DFT results

rhombohedral LaScO₃ (lanthanum scandium oxide) in R3̄c, No. 167, at the lattice parameters of LaLuO₃ / r2SCAN / hole mass (harmonic mean over directions): 0.902 m_e
monoclinic PdPtTe₄ in P2/m, No. 10 / PET-MAD-S 1.6 (machine-learned potential) / volume: 25.8 Å³/atom
tetragonal Ga₄Pt₄YLa in P4mm, No. 99 / PBE (remark: doubtful) / density of states at the Fermi level: 0.654 states/eV per atom
RuCoNi2Si8 in P2/m / PET-OMat-S (machine-learned potential) / volume: 13.7 Å³/atom
tetragonal Zn₃SSe₂ in I4̄m2, No. 119 / PBEsol / calculated smallest direct gap: 1.437 eV
Ga5PSb4 in P4/mmm / PET-OMAD-S (machine-learned potential) (remark: doubtful: it relaxed to a cell whose proportions differ from the given one's by over 8%) / lowest optical phonon at the zone centre (negative if imaginary): -66.91 cm⁻¹
orthorhombic GaIn₃Y₂As₆ in Pmm2, No. 25, at 4 GPa / PBEsol / volume: 21.3 Å³/atom
trigonal ZnCdSeTe in P3m1, No. 156, +0.5% isotropic strain within the (0001) plane / PBEsol / volume: 28.3 Å³/atom